Formula	System	Method	Remark	Result
the reaction SiO* → O* + Si* on Ru(10-15)	-	r²SCAN+rVV10//rev-vdW-DF2	the same calculation in rev-vdW-DF2 missed its lab check; the saddle has no imaginary mode on a rigid slab	activation barrier relative to the adsorbed reactant 1.25 eV; saddle-point energy with respect to the gaseous reactant -3.57 eV
Al(acac)I2* → AlI₂* + acac* on the Al/Ir-terminated IrAl(110) surface	acac: acetylacetonate	r²SCAN+rVV10//rev-vdW-DF2	the same calculation in rev-vdW-DF2 missed its lab check; the barrier may be far too high, as the path may not begin at the reactant's lowest pose; DFT didn't follow the whole path	activation barrier relative to the adsorbed reactant 1.15 eV; saddle-point energy with respect to the gaseous reactant -1.72 eV
TiBr₃(ads) → TiBr₂(ads) + Br(ads) on TiN(100) with mixed N/Ti termination	-	rev-vdW-DF2	this method missed its lab check	activation barrier relative to the adsorbed reactant 0.73 eV
reaction Ni(EtCp)* → Ni(cyclo[C(CHCH3)CHCHCHCH])* + H* on Si-terminated NiSi2(111)	-	rev-vdW-DF2	this method missed its lab check	activation barrier relative to the adsorbed reactant 0.93 eV
the reaction SiCl3* → SiCl2* + Cl* on Si/Ti-terminated C54-TiSi2(131) (axes a < b < c)	-	r²SCAN+rVV10//rev-vdW-DF2	the same calculation in rev-vdW-DF2 missed its lab check	activation barrier relative to the adsorbed reactant 0.10 eV
the reaction BHF* → BF* + H* on Mo(110)	-	rev-vdW-DF2	this method missed its lab check	activation barrier relative to the adsorbed reactant 0.06 eV
the reaction CH2C(C)O* → CHC(C)O* + H* on Rh(211)	-	r²SCAN+rVV10//rev-vdW-DF2	the same calculation in rev-vdW-DF2 missed its lab check; the slab's lower magnetic state isn't used	activation barrier relative to the adsorbed reactant 0.82 eV
CH₂OH* decomposition to HCHO* + H* over Mo/N-terminated β-Mo₂N(001)	-	optB88-vdW//rev-vdW-DF2	the same calculation in rev-vdW-DF2 missed its lab check; the program warned about an electronic state	activation barrier relative to the adsorbed reactant 0.66 eV
the reaction CH3NH* → CH2NH* + H* on Si-terminated ZrSi2(021) (axes c < a < b)	-	r²SCAN+rVV10//rev-vdW-DF2	the same calculation in rev-vdW-DF2 missed its lab check	activation barrier relative to the adsorbed reactant 1.50 eV
CH₃CHCH(ads) → CH₃CCH(ads) + H(ads) on CoSi(100) with mixed Co/Si termination	-	r²SCAN+rVV10//rev-vdW-DF2	the same calculation in rev-vdW-DF2 missed its lab check; a much lower path may exist; the slab's lower magnetic state isn't used	activation barrier relative to the adsorbed reactant 1.30 eV
scission of surface-bound CCHC into surface-bound CHC and a carbon adatom on Ir(211)	-	optB88-vdW//rev-vdW-DF2	the same calculation in rev-vdW-DF2 missed its lab check	activation barrier relative to the adsorbed reactant 1.19 eV
the reaction AlF3* → AlF2* + F* on Al/Co-terminated CoAl(110)	-	r²SCAN+rVV10//rev-vdW-DF2	the same calculation in rev-vdW-DF2 missed its lab check; the slab's lower magnetic state isn't used	activation barrier relative to the adsorbed reactant 0.54 eV; saddle-point energy with respect to the gaseous reactant -1.51 eV